Calculated properties

| compound | space group | case | functional | remark | result |
|---|---|---|---|---|---|
| B1 Bi1 O3 | P2₁/c, #14 | - | r2SCAN | - | ΔEf -1.98 eV per atom |
| BaSrSb3 | Pnna | - | r2SCAN+rVV10 | - | magnetic moment 0.00 μB/atom |
| BiPd2O4 | P-1 | - | r2SCAN | - | shear modulus of elasticity 51 GPa; elastic modulus (E) 131 GPa |
| RbSr2BiO5 | Pnma | - | HSE06 | - | calculated direct gap Eg^dir 2.69 eV; calculated band gap in the presence of spin-orbit coupling 2.71 eV |
| Fe1 Ta1 Te2 | P2₁/c, #14 | - | r2SCAN+rVV10 | - | ρ 8.69 g/cm^3; decomposition energy (negative if stable) 47 meV atom⁻¹; E_coh 4.84 eV per atom; total DOS at the Fermi energy 0.25 per eV per atom |
| alpha-As₄S₄ | - | fluorine interstitial defect (Fᵢ) | the study of a defect (r2SCAN+rVV10, against HSE06's band edges) | - | energy of formation of the defect with the Fermi energy at the gap centre, in the growth limit that favours it 1.03 eV; energy to form the interstitial from its elemental reservoir at a mid-gap Fermi level -1.99 eV |
| Ca2 Ge1 Pt2 | C2/c, #15 | - | LDA | - | bulk modulus 92 GPa |
| NaNb2O4 | Pbcm | - | r2SCAN | - | ρ 5.02 g/cm^3; decomposition energy (negative if stable) 74 meV atom⁻¹; E_coh 6.18 eV per atom; total DOS at the Fermi energy 0.11 per eV per atom |
| O48 Si16 Ti1 W7 | C2, #5 | - | r2SCAN+U | the magnetic order is undecided | maximum on-site magnetic moment 0.92 μB; μ_0M_s 0.18 T; magnetic energy difference ΔE = E_other − EFM (lowest-energy other order) 0.0 meV per magnetic atom |
| Hf2 Te3 | R3̄, #148 | chlorine interstitial defect (Clᵢ) | r2SCAN+rVV10 | - | interstitial chlorine binding energy -0.34 eV; relaxation volume of one Cl interstitial 32.5 Å³; ΔM_tot of the cell on adding one Cl atom 0.00 μB |
| B2 RuAl(110) surface | Pm3̄m, #221 | - | RPBE | - | RPBE ΔE_ads(*Cl) -0.986 eV |
| F1 Hf1 N1 | P2₁/c, #14 | - | G₀W₀@r2SCAN, before the exciton | - | calculated G0W0 band gap without excitonic effects 4.02 eV |